Compound & Space group & Theory & Result \\
\hline
orthorhombic La2CoIr & Amm2, no. 38 & r2SCAN & stiffness matrix element C11 94.6 GPa; stiffness matrix element C12 52.0 GPa; stiffness matrix element C13 41.4 GPa; stiffness matrix element C22 98.7 GPa; stiffness matrix element C23 42.9 GPa; stiffness matrix element C33 67.2 GPa \\
Ca4Ir8P7 & P21/m & r2SCAN & stiffness matrix element C46 -4.8 GPa \\
tetragonal Ba2MgAu4Zn3 & P-4m2, no. 115 & r2SCAN & stiffness matrix element C11 86.0 GPa; stiffness matrix element C12 35.6 GPa; stiffness matrix element C13 56.4 GPa; stiffness matrix element C33 68.7 GPa; stiffness matrix element C44 17.3 GPa; stiffness matrix element C66 6.5 GPa \\
Ba2RhAu & Amm2 & r2SCAN & stiffness matrix element C11 42.6 GPa; stiffness matrix element C12 17.9 GPa; stiffness matrix element C13 25.5 GPa; stiffness matrix element C22 53.2 GPa; stiffness matrix element C23 26.4 GPa; stiffness matrix element C33 44.2 GPa \\